Calculated properties

DFT (r2SCAN) gives the (1 1 1) facet of CaV2O6 (space group C2/m, no. 12) (O-terminated, with O and O beneath) a γ_surf of 0.52 J/m2. r2SCAN+rVV10 predicts that the (02-21) facet of Te (space group R-3, no. 148) (Te-terminated, with Te and Te beneath) has a γ_surf of 0.36 J/m2. DFT (r2SCAN) predicts that the (1 0 0) facet of Mg4RhPd (space group P4/mmm, no. 123) (terminated by a half layer of Mg2Pd, with Mg2Rh beneath) has a γ_surf of 1.40 J/m2. DFT (r2SCAN) predicts that the (1 0 1) facet of La3FeO7 (space group Cmcm, no. 63) (terminated by a half layer of O, with O and O beneath) has a γ_surf of 0.83 J/m2. DFT (r2SCAN) gives the (0001) facet of GdCd2 (space group P6/mmm, no. 191) (terminated by a half layer of Gd, with 2 Cd beneath) a γ_surf of 0.98 J/m2. r2SCAN+rVV10 predicts that the (11-20) facet of wurtzite InAs (space group P6_3mc, no. 186) (InAs-terminated, with InAs beneath) has a γ_surf of 0.62 J/m2. When InAs (F-43m) is measured, the surface energy is 0.43 J/m² (single crystal, (110) face, indentation). r2SCAN+rVV10 gives the (110) surface of C14H16CuN6S2 (space group Cmc21) (ending in H over H (out of H2S), C, 2 H, N, HS (out of H2S) and 2 C) a γ_surf of 0.15 J/m2. DFT (r2SCAN) gives the (1 0 0) facet of Mo3NiB3 (space group Cmcm, no. 63) (Mo3NiB3-terminated, with Mo3NiB3 beneath) a γ_surf of 3.89 J/m2. DFT (r2SCAN) predicts that the (0 1 0) facet of Cu5Cr2O10 (space group P-1, no. 2) (terminated by O (out of CuO), with O (out of CrO), Cr (out of CrO), O, Cu (out of CuO) and O beneath) has a γ_surf of 0.46 J/m2. DFT (r2SCAN) predicts that the (100) surface of AlTiNbO6 (space group P42nm) (ending in 3 O over AlTiNb) has a γ_surf of 1.10 J/m2. DFT (r2SCAN) gives the (1 0 1) facet of TiNiSi-type LaPdSn (La-terminated, with LaPdSn beneath) a γ_surf of 0.81 J/m2. r2SCAN+rVV10 predicts that the (1 0 1) facet of suredaite (PbSnS3) (Pb-terminated, with a half layer of S, S, PbS and Sn beneath) has a γ_surf of 0.45 J/m2.